## SrCaSiO4 (Pnma)
r²SCAN results
density: 3.49 g/cm^3
energy relative to the most stable decomposition products: 7 meV/atom
cohesive energy (E_coh): 6.15 eV per atom
lab value: SrCaSiO4 (α'L, Pna21): density = 3.946 g/cm³ (X-ray density)